Simulation summary

We ran LDA on P21/c Hf0.5Zr0.5O2 with 12.5% of the cations replaced by Gd, charge-balanced by O vacancies at 3.12% site concentration (in-plane cell vectors of the polar phase's (001) plane scaled by -2% biaxial strain, own orientation of lowest energy, one special quasi-random Hf14Zr14Gd4O62 cell) (remark: not checked against measurements) and found that its smallest pseudocubic lattice constant is 4.943 Å, its intermediate axis length of the pseudocubic unit cell is 5.102 Å and its longest cell edge in the pseudocubic setting is 5.358 Å.